With DFT-PBEsol, we obtain for the (100) facet of CsTlP2S6 (Imm2) (thickness t = 7.1 Å) a γ_surf of 0.09 J m⁻².

With PBE+D3, we obtain for the (010) facet of orthorhombic cesium lead bromide (thickness t = 6.8 Å) (remark: doubtful: it includes the strain energy of another functional's geometry) a γ_surf of 0.28 J m⁻².